Simulation summary

distorted cubic TaN(100) without adsorbates, P atom (bonded to N and 2 Ta of the surface) of reacted PCl3 (split into P (on N and Ta) and 3 × Cl (on Ta)), surface concentration Γ = 0.65 nm⁻² | PBEsol ΔSCF on r²SCAN+rVV10 geometries (remark: not checked against measurements; the thin slab distorts; the surface is metastable, as it has a lower form; the slab is probably too thin, so it may be 0.4 eV off; other products may be lower) | shift in P 2p3/2 core ionisation energy (binding energy plus adsorbate-free surface work function) relative to phosphorus attached to 3 Cl in PCl₃ gas -7.12 eV
amorphous SiO₂ with a surface OH density of 4.1 nm⁻², P atom (in ClOP; bonded to O and Cl, and to 2 O of the surface) of the adsorbed product of the step O-H* + O-POCl2* → (O)2POCl* + HCl (earlier: POCl3 binds at O-H and loses Cl as HCl), surface concentration Γ = 0.69 nm⁻² | PBEsol ΔSCF on r²SCAN+rVV10 geometries (remark: not checked against measurements; one small patch, and a learned potential made the glass; the surface is metastable, as it has a lower form; the product may have lower forms) | P 2p3/2 core-level shift relative to P bonded to O and 3 Cl in gas-phase POCl₃ -0.35 eV
hydroxylated monoclinic HfO₂(001) surface (7.6 bridging OH/nm²), P atom (bonded to 3 H, and to Hf of the surface) of intact adsorbed PH3, surface concentration Γ = 0.95 nm⁻² | PBEsol ΔSCF on r²SCAN+rVV10 geometries (remark: not checked against measurements) | ΔBE(P 2p3/2) vs. gas-phase PH₃ (reference P bonded to 3 H) -0.55 eV